formula	symmetry	system	theory	remark	result
zinc-blende Ge₀.₅Si₀.₅	-	La_Ge defect, ordered structure, charge state -1, off-center La resembling an interstitial–vacancy pair, free-carrier scattering neglected, defect concentration 1 × 10²⁰ cm⁻³	PBEsol (partly with r²SCAN force constants) + T-matrix and Boltzmann transport	the same calculation in r2SCAN missed its lab check on dopants that give free carriers; from a small supercell, whose images affect the defect strongly; the real, disordered material conducts heat much less well; rough, as an atom is too loosely held to be harmonic	lattice thermal conductivity κL at room temperature in the mass-only approximation for defect scattering 61.3 W/m-K; phonon thermal conductivity at room temperature with defect-induced force-constant changes but no mass difference 21.1 W/m-K
diamond cubic Si	Fd3̄m	Mo_Si defect, charge state 0, 2 unpaired spins, defect concentration 1e20 cm⁻³	PBEsol (partly with r²SCAN force constants) + T-matrix and Boltzmann transport	the same calculation in r2SCAN missed its lab check; leaves out scattering by the defect's spin or reorientation; from a small supercell, whose images affect the defect strongly	lattice thermal conductivity κL at room temperature in the mass-only approximation for defect scattering 73.7 W/m-K; phonon thermal conductivity at room temperature with defect-induced force-constant changes but no mass difference 77.1 W/m-K
4H-SiC	P6₃mc	Se_C defect, 4H structure, h site of the C sublattice, defect charge +2, 1 × 10^20 defects per cm³, scattering by free carriers omitted, mean over directions	HSE06 (partly with r²SCAN force constants) + T-matrix and Boltzmann transport	the same calculation in r2SCAN missed its lab check on dopants that give free carriers; the defect's scattering is probably a little low	κ_lat at room temperature with boundary scattering (L = 20 nm) 24.9 W/m-K; κ_lat at room temperature with boundary scattering (L = 100 nm) 51.4 W/m-K; κ_lat at room temperature with boundary scattering (L = 1000 nm) 87.8 W/m-K
zinc-blende AlAs	-	Oᵢ defect, q = -2, without phonon-carrier scattering	PBEsol (partly with r²SCAN force constants) + T-matrix and Boltzmann transport	the same calculation in r2SCAN missed its lab check on dopants that give free carriers; the defect's scattering is probably a little low	κL at room temperature with 1 × 10¹⁷ defects/cm³ 70.4 W/m-K; 300 K lattice thermal conductivity at a defect density of 1E18 cm-3 68.7 W/m-K; κL at room temperature with 1 × 10¹⁹ defects/cm³ 57.1 W/m-K; phononic thermal conductivity at room temperature with 1 × 10²⁰ defects per cubic centimeter 28.9 W/m-K; κL at room temperature with 1 × 10²¹ defects/cm³ 10.4 W/m-K
monoclinic HfO₂	P2₁/c	Na_Hf defect, q = -3, defect density 1×10²⁰ cm⁻³, without phonon-carrier scattering, orientational average	PBEsol (partly with r²SCAN force constants) + T-matrix and Boltzmann transport	the same calculation in r2SCAN missed its lab check on dopants that give free carriers; the defect's scattering is probably a little low; the host's anharmonic force constants fit less well than usual	κ_lat at room temperature with boundary scattering (L = 20 nm) 4.46 W/m-K; κ_lat at room temperature with boundary scattering (L = 100 nm) 6.60 W/m-K; κ_lat at room temperature with boundary scattering (L = 1000 nm) 9.07 W/m-K
wurtzite AlN	P6₃mc	Co_Al defect, defect conc. 1E20/cm3, q = -1, 3 unpaired e⁻, excl. free-carrier scattering	r²SCAN + T-matrix and Boltzmann transport	this method missed its lab check on dopants that give free carriers; the defect's scattering is probably a little low; leaves out scattering by the defect's spin or reorientation	phonon thermal conductivity normal to the c-axis at room temperature 170 W/m-K; lattice thermal conductivity along the c axis at room temperature 165 W/m-K
cubic diamond (C)	-	Moᵢ defect, neutral point defects, number density 1·10²⁰ cm⁻³	r²SCAN + T-matrix and Boltzmann transport	this method missed its lab check	κ_lat at room temperature with boundary scattering (L = 20 nm) 56.3 W/m-K; κ_lat at room temperature with boundary scattering (L = 100 nm) 134 W/m-K; κ_lat at room temperature with boundary scattering (L = 1000 nm) 225 W/m-K
β-Si₃N₄	-	Oᵢ defect, q = -2, defect density 1×10²⁰ cm⁻³, without phonon-carrier scattering, orientational average	PBEsol (partly with r²SCAN force constants) + T-matrix and Boltzmann transport	the same calculation in r2SCAN missed its lab check on dopants that give free carriers; the defect's scattering is probably a little low; this method makes the pure crystal's conductivity far too high	κL (300 K, massless defect, IFC perturbation only) 103 W/m-K
cassiterite (SnO₂)	-	P_O defect, orientationally averaged, +5 charge state, P displaced on relaxation into an interstitial–vacancy-like pair, without phonon–carrier scattering	r²SCAN + T-matrix and Boltzmann transport	this method missed its lab check on dopants that give free carriers; the defect's scattering is probably a little low; its structure depends on the supercell's size	κL at room temperature with 1 × 10¹⁷ defects/cm³ 47.0 W/m-K; 300 K lattice thermal conductivity at a defect density of 1E18 cm-3 45.8 W/m-K; κL at room temperature with 1 × 10¹⁹ defects/cm³ 37.8 W/m-K; phononic thermal conductivity at room temperature with 1 × 10²⁰ defects per cubic centimeter 18.4 W/m-K; κL at room temperature with 1 × 10²¹ defects/cm³ 6.09 W/m-K
wurtzite GaN	P63mc	Ni on Ga's site, neutral, 3 unpaired electrons, averaged over directions	PBEsol (partly with r²SCAN force constants) + T-matrix and Boltzmann transport	the same calculation in r2SCAN missed its lab check; leaves out scattering by the defect's spin or reorientation	κL at room temperature with 1 × 10¹⁷ defects/cm³ 224 W/m-K; 300 K lattice thermal conductivity at a defect density of 1E18 cm-3 224 W/m-K; κL at room temperature with 1 × 10¹⁹ defects/cm³ 221 W/m-K; phononic thermal conductivity at room temperature with 1 × 10²⁰ defects per cubic centimeter 195 W/m-K; κL at room temperature with 1 × 10²¹ defects/cm³ 120 W/m-K
cubic AlSb	-	Mg_Al defect, q = -1, without phonon-carrier scattering	r²SCAN + T-matrix and Boltzmann transport	this method missed its lab check on dopants that give free carriers; the defect's scattering is probably a little low	κL at room temperature with 1 × 10¹⁷ defects/cm³ 62.7 W/m-K; 300 K lattice thermal conductivity at a defect density of 1E18 cm-3 62.1 W/m-K; κL at room temperature with 1 × 10¹⁹ defects/cm³ 56.4 W/m-K; phononic thermal conductivity at room temperature with 1 × 10²⁰ defects per cubic centimeter 35.5 W/m-K; κL at room temperature with 1 × 10²¹ defects/cm³ 14.5 W/m-K
ZnInGaO4	R3m	H on O's site, ordered model, (1 Ga + 3 Zn)-coordinated O site, charge +1, no free-carrier scattering, 1e20 defects/cm³, averaged over directions	r²SCAN + T-matrix and Boltzmann transport	this method missed its lab check on dopants that give free carriers; the real, disordered material conducts heat much less well	lattice thermal conductivity κL at room temperature in the mass-only approximation for defect scattering 24.7 W/m-K
zinc-blende GaP	F4̄3m	Y_Ga defect, neutral point defects, number density 1·10²⁰ cm⁻³	HSE06 (partly with r²SCAN force constants) + T-matrix and Boltzmann transport	the same calculation in r2SCAN missed its lab check; from a small supercell, whose images affect the defect strongly	lattice thermal conductivity κL at room temperature in the mass-only approximation for defect scattering 97.9 W/m-K; phonon thermal conductivity at room temperature with defect-induced force-constant changes but no mass difference 36.8 W/m-K
corundum (Al₂O₃)	-	Zr_Al defect, charge state +1, free-carrier scattering neglected, directionally averaged	r²SCAN + T-matrix and Boltzmann transport	this method missed its lab check on dopants that give free carriers; the defect's scattering is probably a little low	κL at room temperature with 1 × 10¹⁷ defects/cm³ 39.5 W/m-K; 300 K lattice thermal conductivity at a defect density of 1E18 cm-3 39.3 W/m-K; κL at room temperature with 1 × 10¹⁹ defects/cm³ 37.3 W/m-K; phononic thermal conductivity at room temperature with 1 × 10²⁰ defects per cubic centimeter 28.8 W/m-K; κL at room temperature with 1 × 10²¹ defects/cm³ 14.3 W/m-K
wurtzite ZnO	P63mc	B on Zn's site, charge +1, no free-carrier scattering, 1e20 defects/cm³	r²SCAN + T-matrix and Boltzmann transport	this method missed its lab check on dopants that give free carriers; the defect's scattering is probably a little low	phonon thermal conductivity normal to the c-axis at room temperature 34.0 W/m-K; lattice thermal conductivity along the c axis at room temperature 38.1 W/m-K
rock-salt MgO	-	Au_Mg defect, defect conc. 1E20/cm3, q = +1, 2 unpaired e⁻, excl. free-carrier scattering	r²SCAN + T-matrix and Boltzmann transport	this method missed its lab check on dopants that give free carriers; the defect's scattering is probably a little low; leaves out scattering by the defect's spin or reorientation	κ_lat at room temperature with boundary scattering (L = 20 nm) 16.6 W/m-K; κ_lat at room temperature with boundary scattering (L = 100 nm) 24.7 W/m-K; κ_lat at room temperature with boundary scattering (L = 1000 nm) 30.9 W/m-K